Computed values

compound & symmetry & method & remark & enthalpy of mixing ΔH_mix from the R3m end members Zn₄SeTe₃ and Zn₄SeS₃ [meV/atom] \\
\hline
Zn₈Se₂Te₃S₃ & Pm & optB86b-vdW & doubtful: it includes the strain energy of another functional's geometry & 32.09 \\